Calculated properties

Crystal; Case; Theory; Remark; Result
thermal ALD of Mo on Mo(111) from Mo(CH2CHCH2)Cp(CO)2, then N2H4; doses: 10 Pa for 2 s then 100 Pa for 10 s, with 5 s purges; a mean-field microkinetic model on optB88-vdW//rev-vdW-DF2 (worse than guessing on published processes); "this model missed its lab check; the precursor already loosens a ligand as it lands; the model has no sink for the precursor's carbon, so any that stays limits growth; saturation is unsure, as dense layers rebuild the surface; no growth of Mo, with solid C favoured; that may be false, as this functional puts deposition too far uphill"; net per-cycle Mo growth at 200 °C 0.00 atoms/nm²
thermal ALD of MoSi2 on Si-terminated hexagonal MoSi2(10-11) by sequential exposure to Mo(CO)6, SiHCl3 and H2; doses: 10 Pa for 2 s then 100 Pa for 10 s then 100 Pa for 10 s, with 5 s purges; a mean-field microkinetic model on optB88-vdW//rev-vdW-DF2 (worse than guessing on published processes); "this model missed its lab check; the model has no sink for the precursor's carbon, so any that stays limits growth; some by-products' volatility is assumed; no growth of MoSi2; that may be false, as this functional puts deposition too far uphill; not yet steady"; "net per-cycle Mo growth at 300 °C 0.00 atoms/nm²; net per-cycle Si growth at 300 °C 0.00 atoms/nm²"
thermal atomic layer deposition of Mo5Si3 from MoF5 followed by SiH2Cl2 on the Si-terminated Mo5Si3(110) surface; doses: 10 Pa for 2 s then 100 Pa for 10 s, with 5 s purges; a mean-field microkinetic model on optB88-vdW//rev-vdW-DF2 (worse than guessing on published processes); "this model missed its lab check; growth from the precursor alone may be false; some by-products' volatility is assumed; saturation is unsure, as dense layers rebuild the surface; unlimited, CVD-like growth from an endless supply of gas; the outcome rests on a by-product's vapour pressure, which is very unsure"; "net per-cycle Mo growth at 200 °C 0.21 atoms/nm²; net per-cycle Si growth at 200 °C 0.14 atoms/nm²"